First-principles data

Compound & Symmetry & Method & Result \\
\hline
Tl$_3$Bi$_3$VS$_8$ & #166 & r2SCAN+rVV10 & magnetization M 0.07 μ_B/atom \\
Sr$_4$ScMoO$_8$ & #10 & r2SCAN+U & magnitude of the Mo quadrupole coupling constant 7.37 MHz; frequency of the uppermost Mo NQR line 2.10 MHz \\
NiPtTe$_2$ & #156 & r2SCAN+rVV10 & Ni 3d PDOS at E$_F$ (states/eV/Ni atom) 0.54; Pt 5d PDOS at E$_F$ (states/eV/Pt atom) 0.51; Te 5s PDOS at E$_F$ (states/eV/Te atom) 0.024; Te 5p PDOS at E$_F$ (states/eV/Te atom) 0.56 \\
LaAu2AlSn & P4/nmm & r2SCAN meta-GGA & average volume per atom 22.5 A^3/atom \\
PtInSb & #216 & r2SCAN meta-GGA & imaginary dielectric function ε$_2$ (interband only) at 3 eV 19; imaginary dielectric function ε$_2$ (interband only) at 5 eV 7.6 \\
Sr$_4$RhNbO$_8$ & #65 & r2SCAN meta-GGA & electron effective mass m* 0.42 m₀ \\
In$_2$NpBr$_8$ & #12 & HSE06 hybrid DFT & calculated VBM–CBM gap 2.32 eV \\
sodium metaplumbate (Na$_2$PbO$_3$) & #12 & r2SCAN meta-GGA & average QTAIM charge of Na 0.87 e; average QTAIM charge of Pb 2.02 e; average QTAIM charge of O -1.25 e \\
Ag$_{12}$InAl$_3$ & #123 & r2SCAN meta-GGA & absorption cross section per unit volume of a small sphere in water from 400 to 700 nm 23 μm²/μm³; absorption cross section per unit volume of a small sphere in water from 700 to 1350 nm 2.4 μm²/μm³ \\
Cu$_3$Sb(PO$_4$)$_4$ & #6 & HSE06 hybrid DFT & calculated VBM–CBM gap 1.37 eV \\
C$_5$H$_{13}$NO$_7$ & #4 & r2SCAN+rVV10 & electron effective mass m* 5.50 m₀ \\
Hf2Ti3Fe2 & C2/m & r2SCAN meta-GGA & average QTAIM charge of Hf 0.67 e; average QTAIM charge of Ti 0.90 e; average QTAIM charge of Fe -2.03 e \\
SrAg2O2 & I41/amd & r2SCAN meta-GGA & electron density-of-states effective mass 1.3 m₀; N$_C$ (300 K) 3.6e+19 per cm³; energy separation between the two lowest conduction bands 0.56 eV; m$_h$ 1.5 m₀; valence-band density-of-states effective mass 2.4 m₀; hole effective density of states (Nv) at room temperature 9.3e+19 per cm³ \\
Zr$_4$Ag$_3$Au & #99 & r2SCAN meta-GGA & formation energy -0.25 eV atom⁻¹ \\
ScHfZr & #107 & r2SCAN meta-GGA & density of states at the Fermi level 1.48 per eV per atom \\
Rb$_3$NdAc$_2$S$_6$ & #12 & r2SCAN+rVV10 & formation energy -2.16 eV atom⁻¹ \\